C12H4I4O2S4 in P-1, triclinic by rVV10 => formation energy -0.03 eV atom⁻¹
Fe2Pd2Ni3 in C2/m, +1.6% biaxial strain in the (001) plane by DFT-LDA => magnetic moment per atom 1.15 μB/atom